rev-vdW-DF2 on r2SCAN+rVV10 geometries predicts that an isolated O₂ molecule on a perfect, unsupported InSe monolayer (remark: r2SCAN+rVV10 missed its lab check on the few such cases measured; the molecule can also react with the sheet) has an adsorption energy at the physisorption minimum (negative for binding) of -0.079 eV.
HSE06 hybrid DFT gives a pair made of an aluminum substitutional on silicon and an oxygen substitutional on nitrogen (AlSi–ON) in β-silicon nitride (N sublattice position coordinated by 3 Si atoms, mean separation 1.73 Å, total spin magnetization 0 μB (charge state 0), 1 μB (charge state -1)) (remark: one charge is never the lowest (negative U); one vibration describes it poorly; from an extrapolated curve; such values missed their lab check) a HR factor, q = -1, starting at the q = 0 geometry of 51.
r2SCAN on HSE06 geometries predicts that Ga on Si's site next to Ge on Si's site in alpha-quartz SiO2 (P3221) (charge +1, spin 1, about C1 symmetry, nucleus: O with 1 Si at 1.61 Å and 1 Ga at 1.74 Å, 2.82 Å from the atom with the most spin) (remark: in a test radical the isotropic part was over 25% off the all-electron value) has an isotropic hyperfine interaction with the oxygen-17 nucleus of -7.68 MHz and a uniaxial hyperfine constant b of the oxygen-17 nucleus (A∥ = a + 2b) of 6.06 MHz.
r2SCAN+rVV10 predicts that a surface Pt atom (bonded to 9 Pt, and to O of the adsorbate; 0.1 Å above the adsorbate-free surface's top heavy atom; one of 3 alike) beside reacted N2O (split into N2 (on Pt) and O (on Pt)) on clean Pt(111) (coverage 0.94 × 10¹⁴ cm⁻²) (remark: other products may be lower) has a shortest Pt–Pt bond of 2.71 Å, a Pt-Pt bond length (max) of 2.98 Å and a Pt–O bond length to the adsorbate of 2.03 Å.